Calculated properties

formula; symmetry; case; method; remark; result
CdZn4Se4Te; I-4m2, #119; -; DFT (r2SCAN); -; hole mass (harmonic mean over directions) 0.272 m_e
Cd4SSe2Te; I-42m, #121; -; DFT (r2SCAN); -; hole mass (harmonic mean over directions) 0.266 m_e
InAl2GaP3As; Pm, #6; -; HSE12; -; hole mass (harmonic mean over directions) 0.344 m_e
HfZrS2Se2; C2/m, #12; -; r2SCAN+rVV10; -; hole mass (harmonic mean over directions) 0.688 m_e
Na2MnH6; Fm-3m; -; vdW-DF-cx+SOC; doubtful; hole mass (harmonic mean over directions) 1.031 m_e
mercury sulfide (HgS); Pnma, #62; -; mTASK; -; hole mass (harmonic mean over directions) 0.802 m_e
Ca2Al2SiGeO8F2; C2, #5; -; mBJ; -; hole mass (harmonic mean over directions) 2.843 m_e
Al5P2Sb3; Imm2, #44; -; DFT-PBEsol; -; hole mass (harmonic mean over directions) 0.316 m_e
Cs5CuAs2; R-3m, #166; -; r2SCAN+D3(BJ)-ATM; -; hole mass (harmonic mean over directions) 0.883 m_e
Rb2TeBrCl3I2; Cm, #8; -; DFT (r2SCAN); -; "hole mass (harmonic mean over directions) 1.233 m_e; shear modulus (Hill average) 4.76 GPa; Young's modulus (Hill average) 12.31 GPa; energy of mixing from Rb2TeBr4I2 and Rb2TeCl4I2 in the I4/m structure 1.461 meV/atom; Poisson's ratio (Hill average) 0.293; longitudinal speed of sound in a polycrystal 2.100 km/s"
NbV3O10; Pm, #6; -; r2SCAN+D3(BJ); -; "hole mass (harmonic mean over directions) 2.526 m_e; energy of mixing from V2O5 and Nb2O5 in the P21/m structure 14.44 meV/atom"
RbK2Tl3I6; C2/m; -; TPSS; doubtful; hole mass (harmonic mean over directions) 1.434 m_e
MgAgCl3; P-31m, #162; -; DFT (r2SCAN); doubtful; hole mass (harmonic mean over directions) 1.843 m_e
In2GaB7N10; P1, #1; -; MS0; doubtful; hole mass (harmonic mean over directions) 1.222 m_e
YAuO2; R-3m, #166; -; DFT (r2SCAN); -; hole mass (harmonic mean over directions) 0.583 m_e
CaMnCl6; C2, #5; freestanding sheet, 1 monolayer; HISS; -; "hole mass (harmonic mean over directions) 1.047 m_e; largest spin moment on one atom 3.369 μB"